Simulation summary

PBEsol, harmonic run on TbMnN2 (space group P4/mmm, tetragonal) finished: lowest non-acoustic phonon frequency at Γ using the PBEsol functional (negative values denote imaginary modes) = 174 1/cm, highest zone-centre vibrational frequency in PBEsol neglecting LO–TO splitting = 640 1/cm, lowest cell-doubling zone-boundary phonon frequency from PBEsol (imaginary frequencies given as negative) = 42 1/cm, PBEsol minimum phonon frequency ω_min (negative if imaginary, otherwise set to 0) = 0 1/cm, highest phonon frequency calculated with PBEsol = 815 1/cm, PBEsol mean phonon frequency ⟨ω⟩ = 341 1/cm
PBEsol, harmonic run on GdCo3B2 (space group P6/mmm, hexagonal) finished: lowest non-acoustic phonon frequency at Γ using the PBEsol functional (negative values denote imaginary modes) = 135 1/cm, highest zone-centre vibrational frequency in PBEsol neglecting LO–TO splitting = 617 1/cm, lowest cell-doubling zone-boundary phonon frequency from PBEsol (imaginary frequencies given as negative) = 85 1/cm, PBEsol minimum phonon frequency ω_min (negative if imaginary, otherwise set to 0) = 0 1/cm, highest phonon frequency calculated with PBEsol = 649 1/cm, PBEsol mean phonon frequency ⟨ω⟩ = 293 1/cm
PBEsol, harmonic run on Ba2CuScO4 (space group P4/mmm, tetragonal) finished: lowest non-acoustic phonon frequency at Γ using the PBEsol functional (negative values denote imaginary modes) = 76 1/cm, highest zone-centre vibrational frequency in PBEsol neglecting LO–TO splitting = 684 1/cm, lowest cell-doubling zone-boundary phonon frequency from PBEsol (imaginary frequencies given as negative) = 25 1/cm, PBEsol minimum phonon frequency ω_min (negative if imaginary, otherwise set to 0) = 0 1/cm, highest phonon frequency calculated with PBEsol = 744 1/cm, PBEsol mean phonon frequency ⟨ω⟩ = 259 1/cm
PBEsol, harmonic run on Li4Ti11B6O12 (space group P-62m, hexagonal) finished: lowest non-acoustic phonon frequency at Γ using the PBEsol functional (negative values denote imaginary modes) = -50 1/cm, highest zone-centre vibrational frequency in PBEsol neglecting LO–TO splitting = 1066 1/cm, lowest cell-doubling zone-boundary phonon frequency from PBEsol (imaginary frequencies given as negative) = 62 1/cm, PBEsol minimum phonon frequency ω_min (negative if imaginary, otherwise set to 0) = -50 1/cm, highest phonon frequency calculated with PBEsol = 1066 1/cm
PBEsol, harmonic run on CsIn4As2 (space group I4/mmm, tetragonal), element: Cs finished: lowest non-acoustic phonon frequency at Γ using the PBEsol functional (negative values denote imaginary modes) = 12 1/cm, highest zone-centre vibrational frequency in PBEsol neglecting LO–TO splitting = 214 1/cm, lowest cell-doubling zone-boundary phonon frequency from PBEsol (imaginary frequencies given as negative) = 4 1/cm, PBEsol minimum phonon frequency ω_min (negative if imaginary, otherwise set to 0) = 0 1/cm, highest phonon frequency calculated with PBEsol = 219 1/cm, PBEsol mean phonon frequency ⟨ω⟩ = 98 1/cm
PBEsol, harmonic run on Ba2CaCl6 (space group Immm, orthorhombic) finished: lowest non-acoustic phonon frequency at Γ using the PBEsol functional (negative values denote imaginary modes) = 61 1/cm, highest zone-centre vibrational frequency in PBEsol neglecting LO–TO splitting = 201 1/cm, lowest cell-doubling zone-boundary phonon frequency from PBEsol (imaginary frequencies given as negative) = 28 1/cm, PBEsol minimum phonon frequency ω_min (negative if imaginary, otherwise set to 0) = 0 1/cm, highest phonon frequency calculated with PBEsol = 235 1/cm, PBEsol mean phonon frequency ⟨ω⟩ = 128 1/cm
PBEsol, harmonic run on Li3SrAg2 (space group P6/mmm) finished: lowest non-acoustic phonon frequency at Γ using the PBEsol functional (negative values denote imaginary modes) = 60 1/cm, highest zone-centre vibrational frequency in PBEsol neglecting LO–TO splitting = 433 1/cm, lowest cell-doubling zone-boundary phonon frequency from PBEsol (imaginary frequencies given as negative) = -21 1/cm, PBEsol minimum phonon frequency ω_min (negative if imaginary, otherwise set to 0) = -21 1/cm, highest phonon frequency calculated with PBEsol = 433 1/cm
PBEsol, harmonic run on PrPdZn4 (space group P-6m2, hexagonal) finished: lowest non-acoustic phonon frequency at Γ using the PBEsol functional (negative values denote imaginary modes) = 82 1/cm, highest zone-centre vibrational frequency in PBEsol neglecting LO–TO splitting = 229 1/cm, lowest cell-doubling zone-boundary phonon frequency from PBEsol (imaginary frequencies given as negative) = 47 1/cm, PBEsol minimum phonon frequency ω_min (negative if imaginary, otherwise set to 0) = 0 1/cm, highest phonon frequency calculated with PBEsol = 248 1/cm, PBEsol mean phonon frequency ⟨ω⟩ = 127 1/cm
PBEsol, harmonic run on CuAu2Zn (space group Fm-3m, cubic), element: Zn finished: lowest non-acoustic phonon frequency at Γ using the PBEsol functional (negative values denote imaginary modes) = 94 1/cm, highest zone-centre vibrational frequency in PBEsol neglecting LO–TO splitting = 167 1/cm, lowest cell-doubling zone-boundary phonon frequency from PBEsol (imaginary frequencies given as negative) = 14 1/cm, PBEsol minimum phonon frequency ω_min (negative if imaginary, otherwise set to 0) = -13 1/cm, highest phonon frequency calculated with PBEsol = 188 1/cm
PBEsol, harmonic run on beta-brass (CuZn) (space group Pm-3m), element: Zn finished: lowest non-acoustic phonon frequency at Γ using the PBEsol functional (negative values denote imaginary modes) = 210 1/cm, highest zone-centre vibrational frequency in PBEsol neglecting LO–TO splitting = 210 1/cm, lowest cell-doubling zone-boundary phonon frequency from PBEsol (imaginary frequencies given as negative) = 24 1/cm, PBEsol minimum phonon frequency ω_min (negative if imaginary, otherwise set to 0) = 0 1/cm, highest phonon frequency calculated with PBEsol = 236 1/cm, PBEsol mean phonon frequency ⟨ω⟩ = 149 1/cm
PBEsol, harmonic run on LiIr2Sb (space group Fm-3m, cubic), element: Sb finished: lowest non-acoustic phonon frequency at Γ using the PBEsol functional (negative values denote imaginary modes) = 134 1/cm, highest zone-centre vibrational frequency in PBEsol neglecting LO–TO splitting = 415 1/cm, lowest cell-doubling zone-boundary phonon frequency from PBEsol (imaginary frequencies given as negative) = 74 1/cm, PBEsol minimum phonon frequency ω_min (negative if imaginary, otherwise set to 0) = 0 1/cm, highest phonon frequency calculated with PBEsol = 427 1/cm, PBEsol mean phonon frequency ⟨ω⟩ = 205 1/cm
PBEsol, harmonic run on LiNi4O5 (space group I4/m, tetragonal) finished: lowest non-acoustic phonon frequency at Γ using the PBEsol functional (negative values denote imaginary modes) = 128 1/cm, highest zone-centre vibrational frequency in PBEsol neglecting LO–TO splitting = 486 1/cm, highest phonon frequency calculated with PBEsol = 494 1/cm